DFT results

DFT (r2SCAN) run on monoclinic TaSbO₅ (space group Pm) finished: theoretical widest gap near the Fermi level = 1.992 eV, theoretical gap between filled and empty levels = 1.992 eV
r2SCAN+rVV10 run on monoclinic AlGa₄YN₆ (space group Cm), neutral Alᵢ, 36-atom supercell finished: theoretical widest gap near the Fermi level = 1.346 eV, theoretical gap between filled and empty levels = 0.000 eV